Computed values

Calculations on Si_P in GaP (charge 0, spin 1/2, about Cs symmetry, nucleus: P with 4 Ga at 2.35 to 2.38 Å, 3.84 Å from the atom with the most spin) with DD-PBE0 on HSE06 geometries (remark: probably depends on the cell's size; sensitive to the k-mesh; the isotropic part lacks core polarization) yield a ³¹P Fermi contact hyperfine constant of 8.97 MHz and a b(³¹P) (A∥ = a + 2b) of 11.0 MHz.

Calculations on Si_In–V_P in InP (charge +1, spin 1/2, about Cs symmetry, nucleus: P with 1 Si at 2.28 Å and 3 In at 2.61 to 2.62 Å, 2.28 Å from the atom with the most spin, mean of 3 alike) with r2SCAN on HSE06 geometries (remark: the isotropic part lacks core polarization) yield a ³¹P Fermi contact hyperfine constant of 81.1 MHz and a b(³¹P) (A∥ = a + 2b) of 17.8 MHz.